Computed values

h-boron nitride in P6_3/mmc, V_B defect, at the measured lattice, charge 0, spin 1/2, about C2v symmetry, nucleus: N with 3 B at 1.45 to 1.46 Å, 4.42 Å from the atom with the most spin, mean of 2 alike | r2SCAN on HSE06 geometries (remark: may be spin-contaminated) | quadrupole coupling eQVzz/h of ¹⁴N 0.50 MHz | net spin on the atom (in its Voronoi cell) -0.042 electrons
aluminum nitride, Zr_Al–V_N, charge -1, spin 1/2, about Cs symmetry, nucleus: N with 4 Al at 1.85 to 1.94 Å, 3.71 Å from the atom with the most spin, mean of 2 alike | r2SCAN on HSE06 geometries | quadrupole coupling eQVzz/h of ¹⁴N -0.12 MHz | net spin on the atom (in its Voronoi cell) 0.008 electrons